First-principles data

ScPt3Ge (space group P4mm) by MACE-MPA-0 (machine-learned potential) => elastic constant C44 28.88 GPa, Poisson's ratio (Hill average) 0.335, longitudinal speed of sound in a polycrystal 3.710 km/s, transverse speed of sound in a polycrystal 1.849 km/s, elastic Debye temperature 232.7 K
CoCu$_2$AuIn$_2$ intermetallic (space group P-4m2) by MACE-MPA-0 (machine-learned potential) => elastic constant C44 12.59 GPa, Poisson's ratio (Hill average) 0.393, longitudinal speed of sound in a polycrystal 3.415 km/s, transverse speed of sound in a polycrystal 1.433 km/s, elastic Debye temperature 188.0 K
Y5Se4S (space group I4/mmm) by PET-OMAD-S (machine-learned potential) => elastic constant C44 7.70 GPa, Poisson's ratio (Hill average) 0.353
ordered Cd$_{0.2}$Hg$_{0.8}$Se (space group I-4) by PET-OMAD-S (machine-learned potential) => elastic constant C44 21.62 GPa, Poisson's ratio (Hill average) 0.372, longitudinal speed of sound in a polycrystal 3.007 km/s, transverse speed of sound in a polycrystal 1.357 km/s, elastic Debye temperature 148.9 K
Hf$_3$Si$_5$C$_8$ (space group P3m1) by PET-OMAD-S (machine-learned potential) => elastic constant C44 18.15 GPa, Poisson's ratio (Hill average) 0.358
Sc$_4$Au$_3$Zn intermetallic (space group P4/mmm) by MACE-MPA-0 (machine-learned potential) => elastic constant C44 49.17 GPa, Poisson's ratio (Hill average) 0.282, longitudinal speed of sound in a polycrystal 3.865 km/s, transverse speed of sound in a polycrystal 2.131 km/s, elastic Debye temperature 262.6 K
YAgCuIn intermetallic (space group F-43m) by PBEsol => elastic constant C44 43.59 GPa, Poisson's ratio (Hill average) 0.345, longitudinal speed of sound in a polycrystal 4.079 km/s, transverse speed of sound in a polycrystal 1.986 km/s, elastic Debye temperature 248.9 K
ordered Mo$_3$Sn$_{0.5}$Si$_{0.5}$ (space group P4/mmm) by PET-OMAD-S (machine-learned potential) => elastic constant C44 87.24 GPa, Poisson's ratio (Hill average) 0.404, longitudinal speed of sound in a polycrystal 5.409 km/s, transverse speed of sound in a polycrystal 2.174 km/s, elastic Debye temperature 294.4 K
beryllium magnesium oxide (BeMgO$_2$) (space group I-42d) by MACE-MPA-0 (machine-learned potential) => elastic constant C44 124.8 GPa, Poisson's ratio (Hill average) 0.283, longitudinal speed of sound in a polycrystal 9.242 km/s, transverse speed of sound in a polycrystal 5.081 km/s, elastic Debye temperature 800.6 K
MgZnInAl$_2$ intermetallic (space group I4mm) by PET-OMAD-S (machine-learned potential) => elastic constant C44 27.18 GPa, Poisson's ratio (Hill average) 0.294, longitudinal speed of sound in a polycrystal 4.679 km/s, transverse speed of sound in a polycrystal 2.526 km/s, elastic Debye temperature 309.8 K
ScMnPb intermetallic (space group P4/nmm) by r2SCAN (remark: doubtful) => elastic constant C44 34.91 GPa, orbital moment of the most magnetic element 0.021 μB, Poisson's ratio (Hill average) 0.248, longitudinal speed of sound in a polycrystal 4.096 km/s, transverse speed of sound in a polycrystal 2.372 km/s, elastic Debye temperature 280.1 K
CdHgSSe (space group P3m1) by PET-OMat-S (machine-learned potential) => elastic constant C44 13.47 GPa, Poisson's ratio (Hill average) 0.348, longitudinal speed of sound in a polycrystal 3.288 km/s, transverse speed of sound in a polycrystal 1.587 km/s, elastic Debye temperature 173.9 K
CdSc$_2$CSn (space group P4/mmm) by MACE-MPA-0 (machine-learned potential) => elastic constant C44 55.86 GPa, Poisson's ratio (Hill average) 0.225, longitudinal speed of sound in a polycrystal 5.106 km/s, transverse speed of sound in a polycrystal 3.041 km/s, elastic Debye temperature 379.0 K
Ta$_4$Nb$_5$ intermetallic (space group I4/mmm) by PET-OMAD-S (machine-learned potential) => elastic constant C44 19.15 GPa, Poisson's ratio (Hill average) 0.435, longitudinal speed of sound in a polycrystal 3.878 km/s, transverse speed of sound in a polycrystal 1.314 km/s, elastic Debye temperature 171.0 K
LaMnAl$_6$ intermetallic (space group P4/mmm) by MACE-MPA-0 (machine-learned potential) => elastic constant C44 38.29 GPa, Poisson's ratio (Hill average) 0.280, longitudinal speed of sound in a polycrystal 5.864 km/s, transverse speed of sound in a polycrystal 3.243 km/s, elastic Debye temperature 400.0 K
TaHfW$_2$ intermetallic (space group Fm-3m), same cell size and shape as TaNbW$_2$ by r2SCAN => elastic constant C44 83.04 GPa, Poisson's ratio (Hill average) 0.357, longitudinal speed of sound in a polycrystal 4.488 km/s, transverse speed of sound in a polycrystal 2.116 km/s, elastic Debye temperature 276.6 K
Ga$_2$NiCo$_2$PtFe$_2$ (space group P-4m2) by SevenNet-l3i5 (machine-learned potential) => elastic constant C44 70.20 GPa, Poisson's ratio (Hill average) 0.379, longitudinal speed of sound in a polycrystal 4.736 km/s, transverse speed of sound in a polycrystal 2.088 km/s, elastic Debye temperature 302.0 K
zirconium tungsten germanide (Zr$_2$WGe$_2$) (space group P4/mbm) by PET-MAD-S 1.6 (machine-learned potential) => elastic constant C44 103.1 GPa, Poisson's ratio (Hill average) 0.216, longitudinal speed of sound in a polycrystal 5.351 km/s, transverse speed of sound in a polycrystal 3.219 km/s, elastic Debye temperature 406.6 K
ZnAl2SiN4 (space group I-42m), on the lattice of ZnAl2GeN4 by PET-MAD-S 1.6 (machine-learned potential) => elastic constant C44 174.7 GPa, Poisson's ratio (Hill average) 0.200, longitudinal speed of sound in a polycrystal 9.241 km/s, transverse speed of sound in a polycrystal 5.657 km/s, elastic Debye temperature 839.6 K
RuCo$_3$Cu intermetallic (space group R3m) by PET-OMat-S (machine-learned potential) => elastic constant C44 77.15 GPa, Poisson's ratio (Hill average) 0.290, longitudinal speed of sound in a polycrystal 5.700 km/s, transverse speed of sound in a polycrystal 3.099 km/s, elastic Debye temperature 451.6 K
Co$_4$Cu$_3$ intermetallic (space group I4/mmm) by EAM (force field) => elastic constant C44 89.38 GPa, Poisson's ratio (Hill average) 0.318, longitudinal speed of sound in a polycrystal 5.004 km/s, transverse speed of sound in a polycrystal 2.584 km/s, elastic Debye temperature 382.2 K
cerium copper oxide (Ce$_2$CuO$_4$) (space group I4/mmm) by MACE-MPA-0 (machine-learned potential) => elastic constant C44 33.72 GPa, Poisson's ratio (Hill average) 0.326, longitudinal speed of sound in a polycrystal 5.457 km/s, transverse speed of sound in a polycrystal 2.776 km/s, elastic Debye temperature 389.7 K
rhodium silver germanide (Rh$_2$AgGe) (space group Fm-3m) by r2SCAN => elastic constant C44 17.41 GPa, Poisson's ratio (Hill average) 0.439, longitudinal speed of sound in a polycrystal 4.583 km/s, transverse speed of sound in a polycrystal 1.506 km/s, elastic Debye temperature 209.3 K
iron iridium silicide (Fe$_5$IrSi$_2$) (space group P-4m2) by SevenNet-l3i5 (machine-learned potential) => elastic constant C44 107.8 GPa, Poisson's ratio (Hill average) 0.405, longitudinal speed of sound in a polycrystal 6.027 km/s, transverse speed of sound in a polycrystal 2.413 km/s, elastic Debye temperature 362.0 K
lutetium indium selenide (LuInSe$_2$) (space group R-3m) by SevenNet-0 (machine-learned potential) => elastic constant C44 19.60 GPa, Poisson's ratio (Hill average) 0.280, longitudinal speed of sound in a polycrystal 3.303 km/s, transverse speed of sound in a polycrystal 1.826 km/s, elastic Debye temperature 199.4 K
Nb3CrN4 (space group R-3m) by SevenNet-l3i5 (machine-learned potential) => elastic constant C44 91.64 GPa, Poisson's ratio (Hill average) 0.443, longitudinal speed of sound in a polycrystal 6.487 km/s, transverse speed of sound in a polycrystal 2.080 km/s, elastic Debye temperature 323.5 K
LaCo$_{12}$ intermetallic (space group I4/mmm) by PET-OMat-S (machine-learned potential) => elastic constant C44 56.05 GPa, Poisson's ratio (Hill average) 0.307, longitudinal speed of sound in a polycrystal 5.111 km/s, transverse speed of sound in a polycrystal 2.697 km/s, elastic Debye temperature 385.9 K
TaW$_2$SiMo$_2$ (space group I4/mmm) by PET-OMat-S (machine-learned potential) => elastic constant C44 87.35 GPa, Poisson's ratio (Hill average) 0.365, longitudinal speed of sound in a polycrystal 4.940 km/s, transverse speed of sound in a polycrystal 2.280 km/s, elastic Debye temperature 304.9 K
YRu2NiGa4 (space group R-3m), on the lattice of YCo2NiGa4 by SevenNet-l3i5 (machine-learned potential) => elastic constant C44 55.00 GPa, Poisson's ratio (Hill average) 0.360, longitudinal speed of sound in a polycrystal 4.918 km/s, transverse speed of sound in a polycrystal 2.301 km/s, elastic Debye temperature 312.2 K
HfCuNS (space group R-3m) by PET-OMat-S (machine-learned potential) => elastic constant C44 62.49 GPa, Poisson's ratio (Hill average) 0.337, longitudinal speed of sound in a polycrystal 4.963 km/s, transverse speed of sound in a polycrystal 2.458 km/s, elastic Debye temperature 339.8 K
hafnium niobium boride (Hf$_2$NbB$_6$) (space group P6/mmm) by PET-MAD-S 1.6 (machine-learned potential) => elastic constant C44 223.0 GPa, Poisson's ratio (Hill average) 0.146, longitudinal speed of sound in a polycrystal 6.938 km/s, transverse speed of sound in a polycrystal 4.468 km/s, elastic Debye temperature 685.6 K
nickel boride (NiB$_4$) (space group R-3m) by PET-OMat-S (machine-learned potential) => elastic constant C44 184.4 GPa, Poisson's ratio (Hill average) 0.237, longitudinal speed of sound in a polycrystal 9.804 km/s, transverse speed of sound in a polycrystal 5.759 km/s, elastic Debye temperature 979.9 K